Calculated properties

LDA run on VFePtPd (I-4m2) (remark: doubtful) finished: average DOS within approximately ±0.2 eV of the Fermi level = 0.999 states/eV per atom, average Fermi velocity = 2.762 10⁵ m/s, spin polarization near EF = -48.85 %, maximum site-projected spin moment = 2.046 μB
r²SCAN+D3(BJ) run on InRhZr₄ (P4/mmm) finished: average DOS within approximately ±0.2 eV of the Fermi level = 0.653 states/eV per atom